First-principles data

| Compound | Symmetry | Functional | n-type DOS effective mass [m_0] | Nc at 300 K [cm⁻³] | Energy offset of the second conduction band from the first [eV] | mh* [m_0] | mh* (DOS) [m_0] | Nv at 300 K [cm⁻³] |
|---|---|---|---|---|---|---|---|---|
| BaAl4O7 | Pmn21 | r2SCAN meta-GGA | 0.42 | 6.8e+18 | 1.03 | 8.9 | 13 | 1.1e+21 |